DFT results

- cubic FeNi [Pm-3m]: PBEsol DOS near E_F (about ±0.2 eV) 1.597 states/eV per atom, mean magnitude of the group velocity on the Fermi surface 2.603 10⁵ m/s, electron spin polarization in an energy window around E_F -79.03 %, largest local spin magnetic moment μ_spin 2.725 Bohr magnetons [measured: Fe0.5Ni0.5 (alloy, Fm-3m): ordered moment 2.6 μB (for Fe, neutron diffraction and magnetometry)]
- tetragonal GaAsS4 [I-4]: r2SCAN electron effective mass 0.85 m_0
- cubic ScPb2TaO6 [Fm-3m], at 12 GPa: MVS hole effective mass m_h* harmonically averaged over directions 0.431 m_0
- RuAl2 [I4/mmm], +1% uniaxial strain along [110]: AM05 cell volume per atom 13.7 Å³/atom
- Mg2HgSSe2 [Cmc21]: HSE06 cell volume per atom 26.1 Å³/atom
- Au3Sn4 [R-3m]: optB88-vdW DOS near E_F (about ±0.2 eV) 0.447 states/eV per atom
- MgCdZn2O4 [R3m], +3% biaxial strain in the (11-20) plane, other dimensions held: SCAN hole effective mass m_h* harmonically averaged over directions 0.664 m_0
- trigonal TiMoAlC [P-3m1]: PET-OMat-S (machine-learned potential) bulk modulus K 157 GPa
- tetragonal LaBi (lanthanum bismuthide) [P4/mmm], at 4.5 GPa: HSE06 (remark: doubtful) mean magnitude of the group velocity on the Fermi surface 2.705 10⁵ m/s
- PbTiS3 [Pm-3m]: TASK median energy of optical transitions 2.446 eV
- trigonal Na3BiAs6Se12 [P-3]: PBEsol electron effective mass 0.25 m_0
- ZnGa2SnO6 [R3]: r2SCAN cell volume per atom 10.5 Å³/atom
- tetragonal CaSO4 (calcium sulfate) [I41/a], on the lattice of CaSeO4: PBEsol lowest ω_opt(Γ) (< 0 if imaginary) 111.0 cm⁻¹, ε_∞ (isotropic average) 2.919, orientationally averaged refractive index in the long-wavelength limit 1.708, Δn (n_e − n_o) -0.016 [measured: unstrained CaSO4 (anhydrite, Cmcm): electronic permittivity 2.5 (polycrystal, optical frequencies), refractive index 1.575 (at 589 nm, single value), size of the birefringence 0.043 (single crystal, at 589 nm)]
- tetragonal InAsS4 [I-4]: HISS+SOC electron effective mass 0.82 m_0
- tetragonal La5AgS8 [I-4], +1.6% biaxial strain in the (100) plane: r²SCAN0 computed smallest direct gap 3.697 eV
- tetragonal FeRhAg [P4/nmm]: LDA (remark: not the ground state) net magnetization 0.86 μ_B/atom
- trigonal CaRh2O6 [P-31m]: PBEsol net magnetization 0.22 μ_B/atom
- triclinic C48H20I4 [P-1]: r²SCAN+D3(BJ) cell volume per atom 11.3 Å³/atom
- orthorhombic LaZn4Ga2 [Cmmm], at 20 GPa: r2SCAN a 3.996 angstrom, lattice parameter b 13.41 angstrom, c 3.970 angstrom, D_calc 8.428 g/cm³, nearest-neighbor distance averaged over all atoms 2.496 angstrom, shortest La–neighbor distance in the first coordination shell 3.056 angstrom
- CBrAs [R3m], -1.5% biaxial strain in the (0001) plane: LDA (remark: doubtful) electron effective mass 0.75 m_0
- orthorhombic Ca2Co2Cu [Immm]: AM05 net magnetization 0.33 μ_B/atom
- monoclinic PtCoSn [C2/m], on the lattice of PtCoGa: PBEsol+DMFT largest long-lived d-shell local moment in the paramagnetic state 0.563 Bohr magnetons, largest instantaneous d-electron local moment 1.421 Bohr magnetons, quasiparticle mass enhancement 1.726
- monoclinic ordered Sn0.375Ge0.4375Si0.1875 [Pm]: r2SCAN cell volume per atom 26.7 Å³/atom
- rhombohedral Ga2AsPO6 [R3m]: MACE-MPA-0+D3(BJ) (machine-learned potential) cell volume per atom 13.0 Å³/atom